Calculated properties

When rock-salt TiC (space group Fm-3m) is calculated with MACE-MPA-0 (machine-learned potential), the K0 is 275 GPa. As measured, it has a bulk modulus of 242 GPa (rock-salt).
We ran DFT-PBEsol on B6Sb (space group R-3m) and found that its K0 is 167 GPa.
We ran DFT-PBE on Mo6IrAu (space group Pm-3) and found that its K0 is 253 GPa.
When Al1 B1 S4 Zn1 (space group I-4) is calculated with PET-MAD-S 1.6+D3(BJ) (machine-learned potential), the K0 is 68 GPa.
When Nb1 O1 S1 (space group Cmmm) is calculated with SevenNet-0 (machine-learned potential), the K0 is 166 GPa.
When In2GaPAs2 (space group P-4m2) is calculated with PET-MAD-S 1.6+D3(BJ) (machine-learned potential), the K0 is 63 GPa.
When KMgSb (space group P4/nmm) (on the lattice of KMgBi) is calculated with PET-OMat-S (machine-learned potential), the K0 is 16 GPa.
When the indium vanadium oxide In4V2O7 (space group P-3m1) is calculated with PET-MAD-S 1.6 (machine-learned potential), the K0 is 42 GPa.